Calculated properties

HSE06 run on Si vacancy with added H near the interface of SiO2 on Si(001) (model 2), z = 2.7 Å into Si, with z = 0 at interface 1 (remark: one site in one model; includes a wider rearrangement of the stack; not checked against measurements) finished: binding energy (positive = bound) relative to interstitial H located 7.0 Å into the Si, with the Fermi level at the Si valence band maximum = 1.38 eV, E_bind w.r.t. interstitial H lying 7.0 Å into the Si (mid-gap Fermi energy in Si, positive for exothermic binding) = 2.02 eV, energy released on capture of an interstitial H atom from 7.0 Å inside the Si (EC − EF = 0 in Si) = 1.94 eV
r²SCAN molecular dynamics run on amorphous HfO2 slab, bare before O was replaced by 2 Cl at 2.5 per nm², recoil ejection of HfCl from the surface, E_kick = 19.79 eV away from the surface along its normal, on HfCl as a whole incl. bridging ligands, single run, 3 Hf-O, 3 Hf-Cl and 1 Cl-Hf anchoring bonds, Hf 3.63 Å below the topmost atom, 1.19 nm² cell, 0 K (remark: may be off, as the trajectory didn't conserve energy well; a learned potential made the glass) finished: ΔE_pot(t = 130.42 fs) = 12.32 eV, ΔE_pot(t = 163.42 fs) = 13.25 eV, ΔE_pot(t = 211.41 fs) = 13.75 eV, ΔE_pot(t = 256.41 fs) = 13.76 eV, ΔE_pot(t = 315.03 fs) = 12.45 eV, ΔE_pot(t = 361.02 fs) = 11.55 eV
r2SCAN run on VSi2 [P6_222], sulfur trapped by the silicon vacancy, S coordinated by 5 V and 7 Si (remark: rough, from a coarse k-mesh) finished: relaxation volume ΔV_rel = -0.1 Å^3
HISS run on interstitial O near the interface of amorphous Al2O3 on amorphous InGaZn4O7, 6.4 Å into the amorphous InGaZn4O7 from interface 2, bonded to 3 In at charge 0, bonded to 3 In at charge -2, Fermi level at the VBM of amorphous InGaZn4O7, against O2 molecules (remark: one site in one model; includes a wider rearrangement of the stack; not converged with the cell's size; its depth differs with its charge; not checked against measurements) finished: E^f (q = -2) = 5.44 eV
rev-vdW-DF2 run on H abstraction from HCHO* forming HCO* and H* on Mo(110) functionalized with 2.3 acac per nm², 1.75 nm² cell, acac: acetylacetonate (remark: this method missed its lab check on clean surfaces' barriers; the layer has a lower arrangement that the search missed; any barrier to entering the layer is left out) finished: Ea,app (from the gas-phase reactant) = -1.70 eV
LAK on r²SCAN geometries run on amorphous Ga-Zn-O with Ga:Zn = 1:5, O atom (bonded to 1 Ga and 3 Zn at 1.87 to 2.09 Å), defect-free quenched configuration #6 (remark: such values missed their lab check; a learned potential made the glass; the sign means little, as η is near 1) finished: ¹⁷O C_Q = -2.98 MHz
PBEsol ΔSCF on r²SCAN geometries run on zinc-blende InP [F-43m], P on In's site next to P on In's site, charge 0, atom: In with 4 P at 2.54 to 2.64 Å, 3.9 Å from the defect (remark: such values missed their lab check, which had only other elements; one k-point can split like atoms by about 0.3 eV) finished: In 3d core-electron binding energy shift (ΔCEBE) relative to the pristine lattice = 0.15 eV
HSE06-D3(BJ)//r²SCAN+rVV10 run on F-terminated Si0.5Ge0.5(100)-(2×1) surface with one F per dimer atom, etch step F(g) → F (on its neighbour Si), with the surface's Si-Si parted (the first reaction of F• near the Ge-Si back bond of (*Ge)(*Si)(*SiF)GeF), near the site: one Si atom starts bonded to Si at 2.34, Si at 2.37, Si at 2.37, Ge at 2.40 Å, 1.22 nm² cell (remark: this method missed its lab check on barriers; a barrierless path may exist; a lower path may exist; another bond may react more easily; its electronic state is in doubt; one random arrangement of the alloy; semilocal DFT tends to lower or remove radicals' barriers; the etchant has already bound at the start; the saddle may be that of another motion) finished: activation energy from the initial state = 0.73 eV, ΔETS (relative to the separated reactants) = -2.20 eV
r2SCAN run on ZnSe [F-43m], tensile loading in the [110] direction, uniaxial stress state (remark: this method missed its lab check) finished: theoretical tensile strength, taken at the first true-stress peak = 9.80 GPa, normalised ideal strength σid/E = 0.120
r2SCAN run on amorphous In-Ga oxide (In:Ga = 1:1), In atom (bonded to 5 O; to 6 O without the defect; 2.12 Å from the defect) at an O vacancy (charge +2; the missing O was bonded to 4 In; nearest metals In at 2.1 Å, In at 2.2 Å, In at 2.2 Å, In at 2.2 Å and Ga at 3.4 Å) (remark: such values missed their lab check, which had only other elements; a learned potential made the glass) finished: QCC C_Q for In-115 = -250 MHz, ηQ = 0.89
G0W0@ωB97X-D3(BJ)//ωB97X-D3(BJ) run on gaseous ZrCpBr2, name: dibromo(cyclopentadienyl)zirconium (remark: not checked against measurements) finished: electron binding energy of occupied level 1, numbered downward from the highest with degenerate levels taken together = 7.0 eV, electron binding energy of occupied level 2, numbered downward from the highest with degenerate levels taken together = 9.5 eV, electron binding energy of occupied level 3, numbered downward from the highest with degenerate levels taken together = 10.0 eV, electron binding energy of occupied level 4, numbered downward from the highest with degenerate levels taken together = 10.6 eV, electron binding energy of occupied level 5, numbered downward from the highest with degenerate levels taken together = 10.6 eV, electron binding energy of occupied level 6, numbered downward from the highest with degenerate levels taken together = 10.8 eV
rev-vdW-DF2 run on CH3CH2CH2CH2(ads) → CH3CH2CH2CH(ads) + H(ads) on tetragonal MoSi2(110) (Mo/Si termination) (remark: this method missed its lab check) finished: reaction barrier measured from the adsorbed reactant = 0.61 eV
HSE06 on r²SCAN+rVV10 geometries run on boron- and gadolinium-codoped wurtzite AlN, with 12.5% and 12.5% of cation sites occupied, respectively, zero stress, one Al36B6Gd6N48 SQS supercell, coherent switching path through the planar layered-hexagonal structure (remark: 4f levels left out) finished: theoretical energy gap (at the transition state) = 3.3 eV
r2SCAN run on amorphous In-Zn-O with In:Zn = 2:1, O atom (bonded to 3 In; 3.65 Å from the defect) at an O vacancy (charge 0; the missing O was bonded to 3 In; nearest metals In at 1.7 Å, In at 2.1 Å, In at 3.4 Å, In at 3.6 Å and In at 3.8 Å) (remark: not checked against measurements; a learned potential made the glass; it may ionize in a larger cell; with the core hole its sign may differ) finished: initial-state O 1s core-level shift (CLS) from the mean O binding energy in the defect-free film = -0.64 eV, initial-state O 1s core-level binding energy shift relative to the same atom in the defect-free structure = -0.07 eV
RPBE-D3//r²SCAN+rVV10 run on ClF3 on the unpassivated (111) face of bixbyite-phase Y2O3, coverage 0.52 per nm², reacted: split into F2Cl (on Y) and F (on Y), 1 Cl-F bond opened (remark: not checked against measurements; the gap nearly closes, so it's sensitive to the cell and method) finished: energy change on reactive adsorption of the gas-phase molecule (negative if exothermic) = -4.30 eV
PBEsol on HSE06 geometries run on β-Si3N4, Si-on-N antisite defect next to a Si-on-N antisite defect, charge -1, spin 1/2, on the N site with 3 Si at a mean 1.73 Å and the N site with 3 Si at a mean 1.73 Å, about C1 symmetry, nucleus: Si with 3 N at 1.75 to 1.81 Å and 1 Si at 2.17 Å, with the most spin (remark: this charge is never the stable one; the isotropic part lacks core polarization) finished: ²⁹Si isotropic hyperfine coupling constant = -93.0 MHz, ²⁹Si anisotropic HFCC A_aniso (A∥ = A_iso + 2A_aniso) = -16.5 MHz
r²SCAN with semicore states run on amorphous In-Zn oxide (In:Zn = 5:1), O atom (bonded to 4 In at 2.10 to 2.34 Å), defect-free, quenched sample 6 (remark: such values missed their lab check; a learned potential made the glass) finished: ¹⁷O C_Q = -2.09 MHz
B3LYP-D4/C-PCM run on the second transition state in the aqueous cleavage of the Si-N bond of SiF3-NHSi(NH2)3 (a cluster model of silicon nitride) by H3PO4, 3 further explicit waters, etchant at 1 mol/L, associative path; at this point: 2 H transfers finished: Si–N(leaving group) distance = 1.809 Å, magnitude of the imaginary vibrational frequency = 964 cm^-1
rev-vdW-DF2 run on α-cristobalite SiO2(101) with 4.9 single silanols per nm², band of the twist of CH2 bonded to two C (the higher in wavenumber of 2 such; one mode per cell) at the reacting site after the step O-H* + Ir(MeCp)(chd) → O-Ir(chd)* + MeCpH (chd = 1,3-cyclohexadiene), 1.6 nm² cell (remark: such values missed their lab check in r2SCAN+rVV10; the product may have lower forms) finished: harmonic wavenumber = 1218 cm^-1
transition-state theory with Eckart tunneling on PBE0-D3(BJ)//ωB97X-D3(BJ) run on the gas-phase protolysis TaHBr4 + H2 → TaH2Br3 + HBr (remark: the same calculation in ωB97M-V missed its lab check on rates) finished: log10(k∞/cm³ molecule⁻¹ s⁻¹) at 100 °C = -29.5, log10(k∞/cm³ molecule⁻¹ s⁻¹) at 200 °C = -25.6, log10(k∞/cm³ molecule⁻¹ s⁻¹) at 300 °C = -23.1, log10(k∞/cm³ molecule⁻¹ s⁻¹) at 400 °C = -21.4
PBEsol run on hydroxylated hexagonal La2O3(0001) at a coverage of 10.0 OH per nm², band of the symmetric La-O stretch of OH bonded to Hf and two La (mixed with the skeletal bend at Hf bonded to three Cl and three O; one mode per cell) at the reacting site before the step O-HfCl3* + H2O → O-HfCl2(OH)* + HCl (earlier: HfCl4 binds at O-H and loses Cl as HCl), computational cell 1.2 nm² in area (remark: such values missed their lab check in r2SCAN+rVV10; one of several forms of this termination; less sure, as it couples to atoms that were held) finished: harmonic wavenumber = 307 cm^-1
RPBE//rev-vdW-DF2 run on CH3NHCCH on the Al/Cu-terminated (101) facet of the θ phase of CuAl2 (remark: the same calculation in rev-vdW-DF2 missed its lab check) finished: adsorption energy (negative values indicate binding) = -1.86 eV, formation energy relative to CH4(g), NH3(g) and H2(g) = 4.42 eV
r²SCAN+rVV10//rev-vdW-DF2 run on the reaction Ru(PhEt)(chd)* + O* → Ru(cyclo[C(CH2CH2)CHCHCHCHCH])(chd)* + OH* on Ru(10-15) precovered with 5.9 O per nm², 1.69 nm² cell, PhEt: ethylbenzene, chd: 1,3-cyclohexadiene (remark: the same calculation in rev-vdW-DF2 missed its lab check on clean surfaces' barriers; a bond is so stretched that an adsorbate may be little more than its pieces; the layer rearranges into a higher form than its reference, and a lower one may exist; the barrier may be far too high, as the path may not begin at the reactant's lowest pose; the search may have missed a lower arrangement of the layer) finished: Ea relative to separately adsorbed reactants = 2.33 eV
PBEsol on r²SCAN+rVV10 geometries run on short-circuited TiN(111)/Pca2_1-Hf0.5Zr0.5O2(001)/TiN(111) heterostructure with each electrode terminated by its Ti plane, 8 cation planes thick, ordered alloy, rock-salt TiN strained to fit the film, abrupt single-domain model, polarization counted from cubic fluorite, with La in place of all the outermost cations and 1/2 O removed for each outermost cation at its top interface, polarized away from the top interface (remark: the same calculation in HSE06 missed its lab check; the film became distorted at an interface) finished: electron barrier height for polarization directed away from the interface = 1.60 eV, electron barrier Φe at the interface with positive bound polarization charge = 0.26 eV, hole SBH at the interface on the tail side of the polarization vector = 2.42 eV, hole Schottky barrier height with polarization pointing toward the interface = 3.77 eV